orthorhombic Ag₂BiInS₄ [Pmn2₁]; HSE06; computed E_g (direct): 2.17 eV; computed E_g^SOC: 1.68 eV; computed smallest direct gap including spin–orbit coupling (SOC): 1.95 eV
trigonal BaZrNb₂O₈ [P3̄m1]; r2SCAN; Nb–O nearest-neighbor distance: 1.77 Å; Zr–O nearest-neighbor distance: 2.08 Å; Ba–O nearest-neighbor distance: 2.82 Å
tetragonal HfZr₃Sn₂ [P4̄m2]; r2SCAN; Hf 5d partial density of states at the Fermi level per eV per Hf atom: 0.94; Zr 4d partial density of states at the Fermi level per eV per Zr atom: 0.85; Sn 5s partial density of states at the Fermi level per eV per Sn atom: 0.007; Sn 5p partial density of states at the Fermi level per eV per Sn atom: 0.13
La3N2Se [P-3m1]; r2SCAN; 4p orbital population per Se atom (occupied states): 4.5; barycentre of the filled part of the Se 4p band referenced to the Fermi energy: -3.65 eV
tetragonal Cr₃Pd₁₂Ag [P4/mmm]; r2SCAN; average volume per atom: 15 A^3/atom
ThReBr [P-3m1]; r2SCAN+rVV10; CIELAB lightness L*: 68; colour parameter a*: -3; b* coordinate in CIELAB colour space: 7; CIELAB chroma: 7
orthorhombic La₂Ga₃Ge [Fmmm]; r2SCAN; DOS(E_F): 0.36 per eV per atom
trigonal K₃NpPu₂O₉ [P3̄m1]; r2SCAN; magnetization M: 0.0 Bohr magnetons per atom
tetragonal BaCa₂LaPt [P4/mmm]; r2SCAN; magnitude of C_Q(Ca): 5.34 MHz; highest nuclear quadrupole resonance frequency of calcium: 1.14 MHz; La-site V_zz: -9.01 ×10²¹ V/m²; La quadrupolar asymmetry parameter η_Q: 0.00; magnitude of C_Q(La): 44.9 MHz; highest nuclear quadrupole resonance frequency of lanthanum: 9.61 MHz
kappa-Zr₉Mo₄Co; r2SCAN; DOS(E_F): 0.91 per eV per atom
orthorhombic NiP [Pbca]; r2SCAN; Ni 3d partial density of states at the Fermi level per eV per Ni atom: 0.31; P 3p partial density of states at the Fermi level per eV per P atom: 0.20
trigonal ScAl₂Si₂ [P3̄m1]; r2SCAN; formation energy: -0.3 eV atom⁻¹